Computed values

r²SCAN gives ScV2Ru5B2 (Cmmm) an E_form of -0.54 eV per atom.
r²SCAN predicts that TiMnRuGa (F-43m) has an E_form of -0.49 eV per atom.
r2SCAN+rVV10 predicts that Tl2PbI4 (C2/m) has an E_form of -0.71 eV per atom.
r²SCAN gives Y4PtAl3 (Pmm2) an E_form of -0.68 eV per atom.
r²SCAN gives YbB2C (P42/mbc) an E_form of -0.53 eV per atom.
r2SCAN+rVV10 gives GdScH2Br4 (P-6m2) an E_form of -1.61 eV per atom.
r2SCAN+U+rVV10 predicts that Tl2CaMnCl6 (R-3) has an E_form of -1.78 eV per atom.
r²SCAN gives Ba2MgPt4Ga3 (P-4m2) an E_form of -0.86 eV per atom.
r²SCAN predicts that Y4RhAg (F-43m) has an E_form of -0.45 eV per atom.
r²SCAN predicts that GdBe2B4O8(BO3) (Pna21) has an E_form of -2.87 eV per atom.
r2SCAN+rVV10 gives C15H12O4 (P21) an E_form of -0.20 eV per atom.
r2SCAN+rVV10 predicts that Ba2GaSe4 (P21/m) has an E_form of -1.65 eV per atom.